According to transition-state theory on ωB97M-V//r2SCAN+rVV10 with a CCSD(T) cluster correction, the etch step (*Si)SiF3 + H2O(g) → *SiH + SiF3(OH)(g) (H2O breaking the last Si-Si back bond; once the site has reacted with 2 HF) on H-terminated Si(100)-(2×1), one H per dimer atom (1.18 nm² cell) (remark: r2SCAN+rVV10 missed its lab check on barriers) has a log10 of the rate in s⁻¹ at which a free site reacts over the barrier with the gas at 1 Torr, 25 °C of -21.5, a log10 of the rate in s⁻¹ at which a free site reacts over the barrier with the gas at 1 Torr, 250 °C of -11.3, a log10 of the rate in s⁻¹ at which a free site reacts over the barrier with the gas at 1 Torr, 600 °C of -5.8, a common logarithm of the elementary-step rate constant in s⁻¹ at 25 °C, referenced to the adsorbed state of -15.7 and a common logarithm of the elementary-step rate constant in s⁻¹ at 250 °C, referenced to the adsorbed state of -4.1.